First-principles data

CHN5O3 (Cc, #9) by DFT (PBEsol) => calculated band-gap energy 2.97 eV
LuScSb (I4/mmm, #139) by hybrid DFT (HSE06) => calculated band-gap energy 0.00 eV
Hf3Ta2Se9Te (P3m1, #156) by rVV10 => calculated band-gap energy 0.00 eV
Ti2Fe3Al (P4/mmm, #123), same cell size and shape as V2Fe3Al by DFT-LDA => calculated band-gap energy 0.00 eV
W3Se3S2Te (Cm), +4.5% shear strain between [100] and [010] by r²SCANh => calculated band-gap energy 1.42 eV
C3H7NO2 (P-1, #2) by DD-PBE0 => calculated band-gap energy 10.01 eV
MnFe4Al3 (P4/mmm, #123), uniaxial [001] strain of +2% by hybrid DFT (HSE06) (remark: doubtful: the cell isn't fully relaxed) => calculated band-gap energy 0.00 eV
MnFeIr2Co2In2 (I222, #23) by DFT (PBEsol) => calculated band-gap energy 0.00 eV
Zr4NiGaN2 (P-6m2, #187) by SOGGA => calculated band-gap energy 0.00 eV
IrPt6Ag3 (P3m1, #156) by HSE12 => calculated band-gap energy 0.00 eV
Ca2CdZnSe4 (Amm2) by hybrid DFT (HSE06) => calculated band-gap energy 2.50 eV
LiMnPO5 (P-1, #2) by GW (G0W0@HSE06) => calculated band-gap energy 3.28 eV
Mn3Sn (Fm-3m, #225), -4.5% strain along [001], no Poisson relaxation by rVV10 (remark: not the ground state; doubtful) => calculated band-gap energy 0.00 eV [observed: unstrained Mn3Sn (P63/mmc): band gap 0 eV (a metal, no gap)]
Re3Ge (I4/mmm) by LDA (VWN) => calculated band-gap energy 0.00 eV
SrPd2Si2 (P4/nmm, #129), +2.25% shear, axes [001] and [110] by DFT (r2SCAN) => calculated band-gap energy 0.00 eV
HfZrTi2O8 (Cm, #8), (001) plane strained biaxially by -0.8% by hybrid DFT (HSE06) => calculated band-gap energy 4.27 eV